Simulation summary

| Formula | Symmetry | Case | Theory | Remark | Result | experiment |
|---|---|---|---|---|---|---|
| orthorhombic ordered Hf4Al0.5Ga0.5GeB2 | No. 44 | - | r2SCAN | - | density 10.24 g/cm³; mean distance to the nearest neighbour 2.473 Å; lattice constant a 3.397 Å; lattice constant b 27.89 Å; lattice constant c 5.864 Å | - |
| orthorhombic ordered Hg0.5Zn0.5Te | No. 33 | (100) surface plane, thickness t = 7.7 Å | vdW-DF-C09 | - | theoretical band gap 1.33 eV | - |
| hexagonal Mn4ZnGaC2 | No. 187 | neutral Mn antisite on the Ga site (Mn_Ga), 32-atom supercell, referenced to the pure elements | rev-vdW-DF2 | doubtful: it includes the strain energy of another functional's geometry | formation energy 1.24 eV | - |
| monoclinic CaTl2Br4 | No. 12 | - | PBEsol | - | volume 33.2 Å³ per atom | - |
| tetragonal Mg2Ir2Si | No. 127 | neutral Si monovacancy (V_Si), 40 atoms per supercell | LDA | - | density of states within about 0.4 eV of the Fermi level 0.325 states/eV per atom | - |
| tetragonal CaIrAl3Ga3 | No. 99 | - | PBEsol | - | volume 18.8 Å³ per atom | - |
| Y4P3Se | I4/mmm | Hf substituting for Y (next to 5 P and 1 Se), 1 in 16 | rev-vdW-DF2 | doubtful: it includes the strain energy of another functional's geometry | substitution energy 1.37 eV | - |
| tetragonal Co2AgS4 | No. 141 | Pb-on-Ag substitution (Pb_Ag), 1 in every 4 substituted | r2SCAN | - | density of states within about 0.4 eV of the Fermi level 0.301 states/eV per atom | - |
| cubic ordered KTa0.5Nb0.5O3 | No. 225 | - | PBE0 | - | theoretical band gap 3.88 eV | KTa0.5Nb0.5O3 (alloy): band gap 3.6 eV |
| tetragonal SrMg2AuGa | No. 107 | - | r2SCAN | - | density of states within about 0.2 eV of the Fermi level 0.612 states/eV per atom | - |
| monoclinic YCu6Ga6 | No. 12 | Si-on-Ga substitution (Si_Ga) (site 3 of 3), 1 in every 12 substituted | SG4 | - | density of states within about 0.4 eV of the Fermi level 0.259 states/eV per atom | - |
| rhombohedral barium bismuthate | No. 148 | Sr-on-Bi substitution (Sr_Bi) (site 2 of 2), 1 in every 8 substituted | r2SCAN | - | lattice constant a 6.185 Å; lattice constant c 14.98 Å; mean distance from the doped site to its 6 nearest neighbours 2.390 Å; change in volume per atom -0.246 % | - |